Simulation summary

CCSD(T)//ωB97X-D3(BJ) run on gaseous Rh(NH3), name: amminerhodium (remark: not checked against measurements; spin-contaminated; more diffuse functions might bind the anion more; the ion is at best metastable) finished: anion vertical detachment energy = 0.39 eV
ωB97M-V//ωB97X-D3(BJ) run on gaseous CoOCl2, name: dichlorooxocobalt (remark: not checked against measurements; spin-contaminated) finished: anion vertical detachment energy = 5.04 eV